We ran r2SCAN on ScMnP [P-62m] and found that its ΔH_f is -1.10 eV per atom. We ran r2SCAN+rVV10 on Lu2Bi2In2S9 [P21/m] and found that its ΔH_f is -1.17 eV per atom. We ran rev-vdW-DF2 on SnICl [Pmmn] and found that its ΔH_f is -0.80 eV per atom. We ran r2SCAN+rVV10 on TiS [R3m] and found that its ΔH_f is -1.43 eV per atom. Experiment gives TiS (P63/mmc) a formation enthalpy of -65 kcal/mol (298 K). When Y7Cu16O29(BO3) [P1] is calculated with HSE06, the ΔH_f is -1.61 eV per atom. When quadruple perovskite CaCu3Ti4O12 is calculated with r2SCAN+U, the ΔH_f is -2.59 eV per atom. When chalcopyrite ZnSiP2 [I-42d] is calculated with HSE06, the ΔH_f is -0.39 eV per atom. Experimentally, ZnSiP2 (I-42d) has a formation enthalpy of -123.9 kJ/mol. We ran LDA on W5OsSi2 [P4mm] and found that its ΔH_f is -0.08 eV per atom.